First-principles data

monoclinic RbCu₂F₇ (space group C2/c, #15) was studied in r²SCAN, where its absolute value of eQV_zz/h at the copper nucleus equals 141 MHz and its highest nuclear quadrupole resonance frequency of copper equals 70.6 MHz.